Q: What does r2SCAN+rVV10 give for restructured clean β-Si3N4(0001) after a surface hydrogen uptake of 18.7 atoms nm⁻² (surface unit cell of 1.50 nm²) (remark: a rebuilt layer, which a real surface needn't reach)?
A: The total number of ruptured back bonds in the cell is 13.